Computed values

| compound | system | functional | remark | result |
|---|---|---|---|---|
| gaseous Te2 | name: ditellurium | B2GP-PLYP-D3(BJ)//ωB97X-D3(BJ) | not checked against measurements; spin-contaminated | adiabatic IE 8.25 eV |
| gaseous RuCl2Br | name: bromodichlororuthenium | CCSD(T)//ωB97X-D3(BJ) | not checked against measurements; a ground state's spin is unsure | adiabatic IE 9.37 eV |
| gaseous Al | name: aluminium atom | ωB97M-V//ωB97X-D3(BJ) | not checked against measurements | adiabatic IE 5.66 eV |
| gaseous C7H7O (SMILES [CH2]Oc1ccccc1) | - | ωB97M-V//ωB97X-D3(BJ) | not checked against measurements | adiabatic IE 6.86 eV |
| gaseous Ni(dmamp)2 | name: bis(1-dimethylamino-2-methyl-2-propoxo)nickel | B2GP-PLYP-D3(BJ)//ωB97X-D3(BJ) | not checked against measurements | adiabatic IE 6.20 eV; adiabatic electron affinity (EA_a) 0.54 eV; anion vertical electron detachment energy (VEDE) 1.12 eV |
| gaseous CCl4 | name: carbon tetrachloride | PBE0-D3(BJ)//ωB97X-D3(BJ) | not checked against measurements | AIE (cation is a loosely bound fragment complex) 10.68 eV; AEA (highly stretched anion) 1.17 eV; anion VDE (highly stretched anion) 2.93 eV |
| gaseous Ni(NH2) | name: amidonickel | B2GP-PLYP-D3(BJ)//ωB97X-D3(BJ) | not checked against measurements; the double hybrid and the other functionals disagree; spin-contaminated; an electronic state is unsure | adiabatic IE 6.65 eV |
| gaseous HfCl3(NMe3) | name: trichloro(trimethylamine)hafnium | ωB97M-V//ωB97X-D3(BJ) | not checked against measurements | adiabatic IE 5.36 eV |